Calculated properties

## KCl2 [P-1, #2]
GGA-PBEsol results
calculated band gap: 2.7 eV